Ga₂S₂Te (space group No. 109), As-for-S substitution, 1 out of 12 | r2SCAN meta-GGA | lattice constant a: 7.138 Å | lattice constant c: 10.36 Å | mean distance from the doped site to its 3 nearest neighbours: 2.431 Å | change in volume per atom: 1.168 %